DFT-HSE06 run on rhombohedral Ni2InTaO6 [R3] finished: calculated band gap = 4.43 eV
DFT-r2SCAN run on orthorhombic Rb3CuSi4 [Pmmn] finished: volume = 30.8 Å³ per atom